Relaxed structures from a DFT study of an ordered monolayer of the carboxylic acid C7H5F9O2 (R-COOH → RCOO* + ½ H2, R = 1H,1H,2H,2H-perfluorohexyl) on bare Pt(111)

They can include metastable forms, forms that only their symmetry keeps from distorting, and reference structures, such as a clean host or a free molecule. Many lattices were held, and may come from another functional. Learned potentials proposed many of the starting structures, and made any amorphous part.

A slab (7 C, 9 F, 4 H, 2 O and 16 Pt atoms), relaxed in rev-vdW-DF2 with the first 8 atoms held:
38
Lattice="2.7756 4.8075 0 -2.7756 4.8075 0 0 0 36" pbc="T T F"
Pt 0 1.603 1
Pt -1.388 4.006 1
Pt 1.388 4.006 1
Pt 0 6.41 1
Pt 0 3.205 3.266
Pt -1.388 5.609 3.266
Pt 1.388 5.609 3.266
Pt 0 8.012 3.266
Pt 0.004 0.088 5.532
Pt 1.388 2.487 5.544
Pt -0.003 4.895 5.531
Pt -1.387 2.466 5.614
Pt -1.387 4.268 7.824
Pt 1.389 4.266 7.817
Pt -0.009 1.876 7.92
Pt 0.013 6.682 7.915
O 0.243 1.722 10.026
O -0.241 6.501 10.02
C -1.386 6.379 10.568
H -1.999 5.019 12.044
H 0.604 5.146 11.982
C -1.42 5.959 12.022
H 0.765 1.889 12.589
C -0.036 5.751 12.644
H 0.474 6.712 12.814
F -0.706 3.757 13.745
F 1.943 4.019 14.034
C -0.191 5.029 13.967
C 1.131 4.857 14.77
F -1.091 5.696 14.767
F 1.732 6.079 14.846
F 0.435 3.051 16.149
C 1.001 4.287 16.22
F 0.45 8.19 16.346
C 2.331 4.136 17.024
F 0.199 5.11 16.957
F 0.097 0.534 17.29
F -0.723 8.328 18.196

A slab (7 C, 9 F, 4 H, 2 O and 16 Pt atoms), relaxed in rev-vdW-DF2 with the first 8 atoms held:
38
Lattice="-5.5512 0 0 0 -4.8075 0 0 0 36" pbc="T T F"
Pt -2.776 -3.205 1
Pt 0 -3.205 1
Pt -4.163 -0.801 1
Pt -1.388 -0.801 1
Pt -4.163 -4.006 3.266
Pt -1.388 -4.006 3.266
Pt -2.776 -1.603 3.266
Pt 0 -1.603 3.266
Pt -4.17 -2.45 5.518
Pt -2.778 -0.03 5.548
Pt -0.012 -0.033 5.546
Pt -1.393 -2.466 5.588
Pt -4.175 -0.902 7.784
Pt -1.4 -0.893 7.834
Pt -2.792 -3.305 7.901
Pt -0.011 -3.306 7.902
O -5.333 -3.229 10.01
O -3.038 -3.196 10.011
C -4.186 -3.099 10.56
C -4.223 -2.754 12.034
H -2.243 -1.838 12.03
H -4.849 -1.848 12.118
H -4.769 -3.551 12.565
H -2.287 -3.467 12.74
C -2.843 -2.522 12.652
F -3.56 -0.639 13.906
C -3.005 -1.908 14.028
F -0.895 -0.859 14.124
F -1.039 -2.961 14.821
F -3.875 -2.656 14.787
C -1.678 -1.752 14.822
C -1.806 -1.263 16.304
F -2.394 -0.034 16.308
F -5.137 -0.352 16.448
F -2.591 -2.132 17.004
C -0.467 -1.144 17.097
F -5.469 -2.362 17.287
F -0.731 -0.595 18.304

A slab (7 C, 9 F, 4 H, 2 O and 16 Pt atoms), relaxed in rev-vdW-DF2 with the first 8 atoms held:
38
Lattice="2.7756 4.8075 0 -2.7756 4.8075 0 0 0 36" pbc="T T F"
Pt 0 1.603 1
Pt -1.388 4.006 1
Pt 1.388 4.006 1
Pt 0 6.41 1
Pt 0 3.205 3.266
Pt -1.388 5.609 3.266
Pt 1.388 5.609 3.266
Pt 0 8.012 3.266
Pt 1.385 2.413 5.544
Pt 2.768 4.808 5.545
Pt 1.372 7.22 5.526
Pt -0.035 4.829 5.585
Pt -0.027 1.622 7.795
Pt 1.355 4.03 7.824
Pt -1.422 4.028 7.904
Pt -0.033 6.437 7.906
O -1.45 3.764 10.017
O 0.155 6.598 10.016
C 0.845 7.524 10.564
H 0.096 3.836 12
C 1.151 7.302 12.031
H 1.652 6.319 12.083
H 0.198 7.189 12.574
C -0.749 3.582 12.66
H -1.324 4.503 12.835
F 0.643 1.997 13.75
C -0.201 3.078 13.979
F 1.747 4.411 14.059
F -1.228 2.625 14.778
C 0.608 4.132 14.788
F -0.143 5.268 14.86
C 1.025 3.731 16.24
F -0.991 7.41 16.175
F 0.186 0.342 16.369
F -0.097 3.479 16.976
C 1.846 4.789 17.041
F 1.102 5.886 17.291
F 2.214 4.238 18.22

A slab (7 C, 9 F, 4 H, 2 O and 20 Pt atoms), relaxed in rev-vdW-DF2 with the first 10 atoms held:
42
Lattice="-6.939 2.4037 0 0 -4.8075 0 0 0 36" pbc="T T F"
Pt -2.776 -3.205 1
Pt 0 -3.205 1
Pt -4.163 -0.801 1
Pt -1.388 -0.801 1
Pt -5.551 1.603 1
Pt -1.388 -4.006 3.266
Pt -5.551 -1.603 3.266
Pt -2.776 -1.603 3.266
Pt 0 -1.603 3.266
Pt -4.163 0.801 3.266
Pt -4.144 -2.427 5.508
Pt -2.748 -0.005 5.529
Pt -6.924 -2.407 5.558
Pt -1.356 -2.378 5.597
Pt -5.55 -0.035 5.564
Pt -2.751 -3.231 7.811
Pt -4.091 -0.834 7.82
Pt -5.462 1.57 7.82
Pt -6.85 -0.84 7.904
Pt -1.329 -0.845 7.906
O -0.111 -3.402 9.985
O -1.353 -0.526 9.998
C -0.825 -4.304 10.542
H -2.812 -2.777 11.42
H -3.298 0.368 11.853
C -1.144 -4.08 12
C -2.613 -3.617 12.109
H -0.463 -3.314 12.394
H -1.002 -0.21 12.558
F -4.639 -1.613 13.048
F -5.2 1.071 13.313
C -2.896 -3.146 13.52
C -4.38 -2.745 13.784
F -2.119 -2.037 13.806
F -2.553 0.689 14.432
F -6.5 -0.88 14.865
F -0.148 -0.567 15.199
C -4.745 -2.478 15.284
C -6.21 -2.007 15.553
F -3.902 -1.527 15.776
F -4.582 1.179 15.999
F -6.349 -1.754 16.871

A slab (7 C, 9 F, 4 H, 2 O and 20 Pt atoms), relaxed in rev-vdW-DF2 with the first 10 atoms held:
42
Lattice="-6.939 2.4037 0 0 -4.8075 0 0 0 36" pbc="T T F"
Pt -2.776 -3.205 1
Pt 0 -3.205 1
Pt -4.163 -0.801 1
Pt -1.388 -0.801 1
Pt -5.551 1.603 1
Pt -1.388 -4.006 3.266
Pt -5.551 -1.603 3.266
Pt -2.776 -1.603 3.266
Pt 0 -1.603 3.266
Pt -4.163 0.801 3.266
Pt -1.41 -2.413 5.547
Pt -5.545 0.005 5.543
Pt -2.788 0.021 5.546
Pt -0.001 -0.004 5.505
Pt -4.156 -2.371 5.606
Pt -0.025 -3.195 7.819
Pt -1.381 -0.788 7.795
Pt -5.613 1.625 7.829
Pt -2.802 -3.186 7.906
Pt -4.201 -0.774 7.902
O -2.793 -3.456 10.005
O -4.02 -0.591 9.987
C -3.317 0.318 10.546
H -1.361 -1.238 11.451
H -0.851 -4.383 11.859
C -3.009 0.099 12.007
C -1.548 -0.384 12.126
H -3.702 -0.657 12.401
H -3.141 1.04 12.56
F -6.479 0.02 13.097
F -5.905 -2.665 13.348
C -1.276 -0.837 13.546
F -2.062 -1.938 13.84
C -6.735 1.159 13.823
F -1.618 0.149 14.442
F -4.613 -0.687 14.911
F -4.037 -3.405 15.269
C -6.379 0.902 15.326
C -4.915 0.433 15.606
F -0.285 -2.45 15.819
F -6.548 2.057 16.033
F -4.788 0.17 16.924

A slab (7 C, 9 F, 4 H, 2 O and 20 Pt atoms), relaxed in rev-vdW-DF2 with the first 10 atoms held:
42
Lattice="-6.939 2.4037 0 0 -4.8075 0 0 0 36" pbc="T T F"
Pt -2.776 -3.205 1
Pt 0 -3.205 1
Pt -4.163 -0.801 1
Pt -1.388 -0.801 1
Pt -5.551 1.603 1
Pt -1.388 -4.006 3.266
Pt -5.551 -1.603 3.266
Pt -2.776 -1.603 3.266
Pt 0 -1.603 3.266
Pt -4.163 0.801 3.266
Pt -4.158 -2.42 5.504
Pt -2.763 -0.003 5.528
Pt -6.938 -2.396 5.555
Pt -1.371 -2.373 5.597
Pt -5.566 -0.025 5.562
Pt -2.791 -3.217 7.804
Pt -4.131 -0.821 7.818
Pt -5.499 1.586 7.817
Pt -6.894 -0.825 7.908
Pt -1.366 -0.827 7.896
O -0.17 -3.373 10
O -1.364 -0.524 9.982
C -0.872 -4.293 10.54
H -3.31 1.117 11.581
C -1.202 -4.116 12.007
H -2.97 -0.58 11.989
C -2.705 0.459 12.231
H -0.893 -3.108 12.315
H -0.616 -0.038 12.591
F -4.959 -0.702 13.393
F -5.341 1.469 13.478
C -3.079 0.743 13.668
F -2.837 -2.736 13.969
C -4.574 0.459 14.009
F -2.306 -0.014 14.525
F -0.235 -2.579 15.07
C -4.879 0.32 15.539
F -6.719 1.834 15.843
F -4.525 -0.935 15.932
C -6.381 0.53 15.915
F -4.144 1.223 16.247
F -6.595 0.097 17.174

A slab (7 C, 9 F, 4 H, 2 O and 24 Pt atoms), relaxed in rev-vdW-DF2 with the first 12 atoms held:
46
Lattice="-8.3268 0 0 0 -4.8075 0 0 0 36" pbc="T T F"
Pt -5.551 -3.205 1
Pt -2.776 -3.205 1
Pt 0 -3.205 1
Pt -6.939 -0.801 1
Pt -4.163 -0.801 1
Pt -1.388 -0.801 1
Pt -6.939 -4.006 3.266
Pt -4.163 -4.006 3.266
Pt -1.388 -4.006 3.266
Pt -5.551 -1.603 3.266
Pt -2.776 -1.603 3.266
Pt 0 -1.603 3.266
Pt -6.954 -2.416 5.538
Pt -4.17 -2.421 5.521
Pt -5.551 -0.013 5.511
Pt -0.016 -4.792 5.586
Pt -1.393 -2.409 5.551
Pt -2.764 -0.029 5.571
Pt -5.554 -3.23 7.835
Pt -2.836 -3.232 7.829
Pt -6.912 -0.818 7.796
Pt -4.207 -0.828 7.85
Pt -0.01 -3.239 7.882
Pt -1.441 -0.835 7.886
O -8.307 -2.926 9.971
O -1.188 -0.972 9.959
C -0.436 -1.853 10.499
H -6.714 -0.261 11.002
H -6.169 -1.912 11.411
C -6.801 -1.074 11.745
C -8.268 -1.531 11.887
F -4.568 -4.068 12.081
H -0.559 -0.729 12.304
H -0.002 -2.421 12.528
F -4.068 -1.348 12.637
C -4.754 -0.229 13.038
C -6.279 -0.558 13.069
F -2.126 -3.757 13.27
F -6.939 -4.196 13.423
F -6.522 -1.462 14.074
C -4.121 -4.539 14.38
C -2.561 -4.427 14.369
F -1.991 -0.846 14.38
F -4.62 -3.307 14.67
F -4.441 -0.582 15.396
F -2.157 -3.758 15.467

A slab (7 C, 9 F, 4 H, 2 O and 24 Pt atoms), relaxed in rev-vdW-DF2 with the first 12 atoms held:
46
Lattice="-1.3878 7.2112 0 -5.5512 0 0 0 0 36" pbc="T T F"
Pt -5.551 1.603 1
Pt -2.776 1.603 1
Pt -4.163 4.006 1
Pt -1.388 4.006 1
Pt -5.551 6.41 1
Pt -2.776 6.41 1
Pt -4.163 0.801 3.266
Pt -1.388 0.801 3.266
Pt -5.551 3.205 3.266
Pt -2.776 3.205 3.266
Pt -4.163 5.609 3.266
Pt -1.388 5.609 3.266
Pt -4.184 2.36 5.538
Pt -5.572 4.775 5.539
Pt -4.175 7.157 5.521
Pt -1.403 2.367 5.551
Pt -2.763 4.762 5.552
Pt -1.406 7.205 5.592
Pt -2.831 1.491 7.806
Pt -4.201 3.931 7.797
Pt -5.596 1.474 7.912
Pt -1.443 3.921 7.892
Pt -5.583 6.312 7.855
Pt -2.841 6.314 7.863
O -5.642 1.797 10.004
O -1.305 3.747 9.988
C -0.662 2.797 10.55
F -2.392 0.631 11.702
C -6.056 2.926 12.051
H -5.07 3.4 12.2
H -5.407 0.868 12.313
H -1.261 3.625 12.431
C -0.508 1.601 12.812
C -1.892 1 12.933
F -5.251 5.945 12.958
F -2.497 6.006 13.316
F -2.784 1.926 13.454
H -5.676 1.767 13.828
C -3.306 6.963 13.872
C -4.692 6.315 14.149
F -3.915 4.068 14.561
F -4.115 0.017 14.762
F -1.393 0.12 15.085
C -4.686 5.053 15.073
F -5.958 4.588 15.168
F -4.245 5.356 16.31

A slab (7 C, 9 F, 4 H, 2 O and 24 Pt atoms), relaxed in rev-vdW-DF2 with the first 12 atoms held:
46
Lattice="-8.3268 0 0 0 -4.8075 0 0 0 36" pbc="T T F"
Pt -5.551 -3.205 1
Pt -2.776 -3.205 1
Pt 0 -3.205 1
Pt -6.939 -0.801 1
Pt -4.163 -0.801 1
Pt -1.388 -0.801 1
Pt -6.939 -4.006 3.266
Pt -4.163 -4.006 3.266
Pt -1.388 -4.006 3.266
Pt -5.551 -1.603 3.266
Pt -2.776 -1.603 3.266
Pt 0 -1.603 3.266
Pt -6.953 -2.405 5.54
Pt -4.165 -2.412 5.513
Pt -2.784 -0.004 5.517
Pt 0 -4.798 5.599
Pt -1.384 -2.41 5.556
Pt -5.578 -0.022 5.553
Pt -5.537 -3.209 7.789
Pt -2.825 -3.207 7.848
Pt -4.175 -0.806 7.837
Pt -1.465 -0.789 7.836
Pt -0.06 -3.186 7.886
Pt -6.962 -0.799 7.895
O -8.148 -3.064 9.96
O -6.922 -1.123 9.99
C -7.377 -2.202 10.506
H -5.326 -3.814 10.971
H -4.773 -2.175 11.414
C -5.41 -3.016 11.731
C -6.874 -2.559 11.882
F -3.204 -0.068 12.032
H -7.494 -3.371 12.278
H -6.933 -1.688 12.547
F -2.668 -2.798 12.598
C -3.366 -3.91 12.997
C -4.888 -3.564 13.043
F -0.749 -0.374 13.149
F -5.556 -4.735 13.377
F -5.12 -2.68 14.068
C -1.162 -4.562 14.286
C -2.721 -4.429 14.325
F -0.577 -3.345 14.348
F -3.234 -0.849 14.611
F -0.751 -0.482 15.344
F -3.012 -3.584 15.354
